Formula; System; Theory; Remark; Result
SiO2(0001) (α-quartz, 9.7 geminal SiOH/nm²); etch step (*O)2SiF2 + FNO(g) → (*O)SiF3 + *ONO (FNO breaking the Si-O back bond), 1.44 nm² supercell; rev-vdW-DF2//r²SCAN+rVV10; "r2SCAN+rVV10 missed its lab check on barriers; a lower path may exist"; "barrier height ΔE‡ above the adsorbed pre-reaction complex 1.04 eV; E(TS) − E(separated reactants) 0.65 eV; reverse barrier height 0.10 eV"
Si(100)-(2×1):Cl with one Cl on each dimer atom; etch step (*Si)2(*SiCl)Si• + SF4(g) → (*Si)2(*SiCl)SiF + SF3(g) (the dangling bond taking F from SF4), surface unit cell of 1.18 nm²; rev-vdW-DF2//r²SCAN+rVV10; "r2SCAN+rVV10 missed its lab check on barriers; its electronic state is in doubt; semilocal DFT tends to lower or remove radicals' barriers"; "barrier height measured from the adsorbed state 0.14 eV; energy of the transition state relative to the isolated reactants -0.18 eV; reverse reaction barrier with the products still adsorbed 1.69 eV; overall activation energy with desorption included, taken as the largest climb from any state to a later one 0.20 eV"